{"compound": "CaCdO2 (calcium cadmium oxide)", "space_group": "P4/mmm, #123", "method": "DFT-HSE06", "HSE06 Fermi surface complexity factor for electrons": 1, "smallest principal electron effective mass (HSE06) [m₀]": 0.23, "effective mass m* of electrons along the axis of largest mass from the HSE06 hybrid functional [m₀]": 0.23, "assured electron complexity factor (HSE06)": 1, "assured conduction-band density of states effective mass at the HSE06 level [m₀]": 0.23, "minimum direct CB1–CB2 splitting near the CBM (HSE06, up to 5 eV) [eV]": 3.95}
{"compound": "ZnHfN2 (zinc hafnium nitride)", "space_group": "P3m1, #156", "method": "DFT-HSE06", "HSE06 Fermi surface complexity factor for electrons": 8.2, "smallest principal electron effective mass (HSE06) [m₀]": 0.66, "effective mass m* of electrons along the axis of largest mass from the HSE06 hybrid functional [m₀]": 1.99, "minimum same-k energy spacing from the lowest conduction band to the next near the conduction band minimum in HSE06 [eV]": 1.75, "assured electron complexity factor (HSE06)": 7.5, "assured conduction-band density of states effective mass at the HSE06 level [m₀]": 3.08}
{"compound": "double perovskite Sr2AlTaO6", "method": "DFT-HSE06", "HSE06 Fermi surface complexity factor for electrons": 1.9, "smallest principal electron effective mass (HSE06) [m₀]": 0.97, "effective mass m* of electrons along the axis of largest mass from the HSE06 hybrid functional [m₀]": 0.97, "minimum same-k energy spacing from the lowest conduction band to the next near the conduction band minimum in HSE06 [eV]": 0.00, "assured electron complexity factor (HSE06)": 1.9, "assured conduction-band density of states effective mass at the HSE06 level [m₀]": 1.50}
{"compound": "olivine Mg2GeO4", "method": "DFT-HSE06", "HSE06 Fermi surface complexity factor for electrons": 1, "smallest principal electron effective mass (HSE06) [m₀]": 0.37, "effective mass m* of electrons along the axis of largest mass from the HSE06 hybrid functional [m₀]": 0.43, "minimum same-k energy spacing from the lowest conduction band to the next near the conduction band minimum in HSE06 [eV]": 1.52, "assured electron complexity factor (HSE06)": 1, "assured conduction-band density of states effective mass at the HSE06 level [m₀]": 0.39}
{"compound": "T2-MgAl2C2", "method": "DFT-HSE06", "HSE06 Fermi surface complexity factor for electrons": 6.2, "smallest principal electron effective mass (HSE06) [m₀]": 0.33, "effective mass m* of electrons along the axis of largest mass from the HSE06 hybrid functional [m₀]": 0.46, "minimum same-k energy spacing from the lowest conduction band to the next near the conduction band minimum in HSE06 [eV]": 2.06, "assured electron complexity factor (HSE06)": 6.2, "assured conduction-band density of states effective mass at the HSE06 level [m₀]": 1.24}
{"compound": "Ca3Al2O6 (calcium aluminum oxide)", "space_group": "I4/mmm, #139", "method": "DFT-HSE06", "HSE06 Fermi surface complexity factor for electrons": 1, "smallest principal electron effective mass (HSE06) [m₀]": 0.52, "effective mass m* of electrons along the axis of largest mass from the HSE06 hybrid functional [m₀]": 0.88, "minimum same-k energy spacing from the lowest conduction band to the next near the conduction band minimum in HSE06 [eV]": 1.27, "assured electron complexity factor (HSE06)": 1, "assured conduction-band density of states effective mass at the HSE06 level [m₀]": 0.59}
{"compound": "α-Al4SiC4", "method": "DFT-HSE06", "HSE06 Fermi surface complexity factor for electrons": 3.3, "smallest principal electron effective mass (HSE06) [m₀]": 0.29, "effective mass m* of electrons along the axis of largest mass from the HSE06 hybrid functional [m₀]": 0.49, "minimum same-k energy spacing from the lowest conduction band to the next near the conduction band minimum in HSE06 [eV]": 0.09, "assured electron complexity factor (HSE06)": 3.3, "assured conduction-band density of states effective mass at the HSE06 level [m₀]": 0.75}
{"compound": "TaNb2O6 (tantalum niobium oxide)", "space_group": "P4_2/mnm, #136", "method": "DFT-HSE06", "remark": "without spin-orbit coupling", "HSE06 Fermi surface complexity factor for electrons": 2.1, "smallest principal electron effective mass (HSE06) [m₀]": 0.81, "effective mass m* of electrons along the axis of largest mass from the HSE06 hybrid functional [m₀]": 1.18, "minimum same-k energy spacing from the lowest conduction band to the next near the conduction band minimum in HSE06 [eV]": 0.00, "assured electron complexity factor (HSE06)": 2.1, "assured conduction-band density of states effective mass at the HSE06 level [m₀]": 1.50}
{"compound": "Ba3Zr2O7 (barium zirconium oxide)", "space_group": "I4/mmm, #139", "method": "DFT-HSE06", "HSE06 Fermi surface complexity factor for electrons": 2.8, "smallest principal electron effective mass (HSE06) [m₀]": 0.36, "minimum same-k energy spacing from the lowest conduction band to the next near the conduction band minimum in HSE06 [eV]": 0.16, "assured electron complexity factor (HSE06)": 2.8, "assured conduction-band density of states effective mass at the HSE06 level [m₀]": 1.05, "minimum direct CB1–CB2 splitting near the CBM (HSE06, up to 5 eV) [eV]": 0.16}
{"compound": "CaRh2O4", "space_group": "Pnma", "method": "DFT-HSE06", "HSE06 Fermi surface complexity factor for electrons": 1, "smallest principal electron effective mass (HSE06) [m₀]": 0.96, "effective mass m* of electrons along the axis of largest mass from the HSE06 hybrid functional [m₀]": 1.23, "minimum same-k energy spacing from the lowest conduction band to the next near the conduction band minimum in HSE06 [eV]": 0.37, "assured electron complexity factor (HSE06)": 1, "assured conduction-band density of states effective mass at the HSE06 level [m₀]": 1.07}
{"compound": "brownmillerite Sr2In2O5", "method": "DFT-HSE06", "HSE06 Fermi surface complexity factor for electrons": 1, "smallest principal electron effective mass (HSE06) [m₀]": 0.33, "effective mass m* of electrons along the axis of largest mass from the HSE06 hybrid functional [m₀]": 0.35, "minimum same-k energy spacing from the lowest conduction band to the next near the conduction band minimum in HSE06 [eV]": 2.85, "assured electron complexity factor (HSE06)": 1, "assured conduction-band density of states effective mass at the HSE06 level [m₀]": 0.33}
{"compound": "BeAl2SiN4", "space_group": "Pc, #7", "method": "DFT-HSE06", "HSE06 Fermi surface complexity factor for electrons": 2.1, "smallest principal electron effective mass (HSE06) [m₀]": 0.38, "effective mass m* of electrons along the axis of largest mass from the HSE06 hybrid functional [m₀]": 0.62, "minimum same-k energy spacing from the lowest conduction band to the next near the conduction band minimum in HSE06 [eV]": 0.14, "assured electron complexity factor (HSE06)": 2, "assured conduction-band density of states effective mass at the HSE06 level [m₀]": 0.82}
{"compound": "Al3O3(PO4)", "space_group": "R3m", "method": "DFT-HSE06", "HSE06 Fermi surface complexity factor for electrons": 1, "smallest principal electron effective mass (HSE06) [m₀]": 0.44, "effective mass m* of electrons along the axis of largest mass from the HSE06 hybrid functional [m₀]": 0.44, "assured electron complexity factor (HSE06)": 1, "assured conduction-band density of states effective mass at the HSE06 level [m₀]": 0.43, "minimum direct CB1–CB2 splitting near the CBM (HSE06, up to 5 eV) [eV]": 3.30}
{"compound": "zircon-type ScAsO4", "space_group": "I41/amd", "method": "DFT-HSE06", "HSE06 Fermi surface complexity factor for electrons": 1, "smallest principal electron effective mass (HSE06) [m₀]": 0.51, "effective mass m* of electrons along the axis of largest mass from the HSE06 hybrid functional [m₀]": 0.59, "minimum same-k energy spacing from the lowest conduction band to the next near the conduction band minimum in HSE06 [eV]": 1.12, "assured electron complexity factor (HSE06)": 1, "assured conduction-band density of states effective mass at the HSE06 level [m₀]": 0.54}
{"compound": "Zn2SnGeN4", "space_group": "Pmn2_1, #31", "method": "DFT-HSE06", "HSE06 Fermi surface complexity factor for electrons": 1, "smallest principal electron effective mass (HSE06) [m₀]": 0.17, "effective mass m* of electrons along the axis of largest mass from the HSE06 hybrid functional [m₀]": 0.20, "minimum same-k energy spacing from the lowest conduction band to the next near the conduction band minimum in HSE06 [eV]": 2.21, "assured electron complexity factor (HSE06)": 1, "assured conduction-band density of states effective mass at the HSE06 level [m₀]": 0.17}
{"compound": "InV3O9 (indium vanadium oxide)", "space_group": "C2/c, #15", "method": "DFT-HSE06", "HSE06 Fermi surface complexity factor for electrons": 1.4, "smallest principal electron effective mass (HSE06) [m₀]": 2.59, "effective mass m* of electrons along the axis of largest mass from the HSE06 hybrid functional [m₀]": 6.72, "minimum same-k energy spacing from the lowest conduction band to the next near the conduction band minimum in HSE06 [eV]": 0.12, "assured electron complexity factor (HSE06)": 1.4, "assured conduction-band density of states effective mass at the HSE06 level [m₀]": 4.56}
{"compound": "rhombohedral BiAlO3", "method": "DFT-HSE06", "HSE06 Fermi surface complexity factor for electrons": 2.9, "smallest principal electron effective mass (HSE06) [m₀]": 0.49, "effective mass m* of electrons along the axis of largest mass from the HSE06 hybrid functional [m₀]": 0.51, "minimum same-k energy spacing from the lowest conduction band to the next near the conduction band minimum in HSE06 [eV]": 1.07, "assured electron complexity factor (HSE06)": 2.9, "assured conduction-band density of states effective mass at the HSE06 level [m₀]": 1.02}
{"compound": "ZrSi2O6", "space_group": "C2/c", "method": "DFT-HSE06", "HSE06 Fermi surface complexity factor for electrons": 3.1, "smallest principal electron effective mass (HSE06) [m₀]": 3.89, "effective mass m* of electrons along the axis of largest mass from the HSE06 hybrid functional [m₀]": 15.08, "minimum same-k energy spacing from the lowest conduction band to the next near the conduction band minimum in HSE06 [eV]": 0.00, "assured electron complexity factor (HSE06)": 3.1, "assured conduction-band density of states effective mass at the HSE06 level [m₀]": 11.18}
{"compound": "GaAlN2 (gallium aluminum nitride)", "space_group": "Pna2_1, #33", "method": "DFT-HSE06", "HSE06 Fermi surface complexity factor for electrons": 1, "smallest principal electron effective mass (HSE06) [m₀]": 0.27, "effective mass m* of electrons along the axis of largest mass from the HSE06 hybrid functional [m₀]": 0.29, "minimum same-k energy spacing from the lowest conduction band to the next near the conduction band minimum in HSE06 [eV]": 2.2, "assured electron complexity factor (HSE06)": 1, "assured conduction-band density of states effective mass at the HSE06 level [m₀]": 0.27}
{"compound": "In3GaO6 (indium gallium oxide)", "space_group": "R-3, #148", "method": "DFT-HSE06", "HSE06 Fermi surface complexity factor for electrons": 1, "smallest principal electron effective mass (HSE06) [m₀]": 0.23, "effective mass m* of electrons along the axis of largest mass from the HSE06 hybrid functional [m₀]": 0.24, "assured electron complexity factor (HSE06)": 1, "assured conduction-band density of states effective mass at the HSE06 level [m₀]": 0.23, "minimum direct CB1–CB2 splitting near the CBM (HSE06, up to 5 eV) [eV]": 4.11}
{"compound": "GaAl3N4", "space_group": "Pm", "method": "DFT-HSE06", "HSE06 Fermi surface complexity factor for electrons": 1, "smallest principal electron effective mass (HSE06) [m₀]": 0.29, "effective mass m* of electrons along the axis of largest mass from the HSE06 hybrid functional [m₀]": 0.30, "minimum same-k energy spacing from the lowest conduction band to the next near the conduction band minimum in HSE06 [eV]": 1.82, "assured electron complexity factor (HSE06)": 1, "assured conduction-band density of states effective mass at the HSE06 level [m₀]": 0.29}
{"compound": "Sr2SnO4", "space_group": "P42/ncm", "method": "DFT-HSE06", "HSE06 Fermi surface complexity factor for electrons": 1, "smallest principal electron effective mass (HSE06) [m₀]": 0.35, "effective mass m* of electrons along the axis of largest mass from the HSE06 hybrid functional [m₀]": 0.48, "minimum same-k energy spacing from the lowest conduction band to the next near the conduction band minimum in HSE06 [eV]": 0.65, "assured electron complexity factor (HSE06)": 1, "assured conduction-band density of states effective mass at the HSE06 level [m₀]": 0.39}
{"compound": "Bi2Mg4O9", "space_group": "P-3c1", "method": "DFT-HSE06", "HSE06 Fermi surface complexity factor for electrons": 1, "smallest principal electron effective mass (HSE06) [m₀]": 0.36, "effective mass m* of electrons along the axis of largest mass from the HSE06 hybrid functional [m₀]": 0.37, "minimum same-k energy spacing from the lowest conduction band to the next near the conduction band minimum in HSE06 [eV]": 0.72, "assured electron complexity factor (HSE06)": 1, "assured conduction-band density of states effective mass at the HSE06 level [m₀]": 0.35}
{"compound": "In2TiO5 (indium titanium oxide)", "space_group": "Pnma, #62", "method": "DFT-HSE06", "HSE06 Fermi surface complexity factor for electrons": 1, "smallest principal electron effective mass (HSE06) [m₀]": 0.30, "effective mass m* of electrons along the axis of largest mass from the HSE06 hybrid functional [m₀]": 0.36, "minimum same-k energy spacing from the lowest conduction band to the next near the conduction band minimum in HSE06 [eV]": 0.79, "assured electron complexity factor (HSE06)": 1, "assured conduction-band density of states effective mass at the HSE06 level [m₀]": 0.32}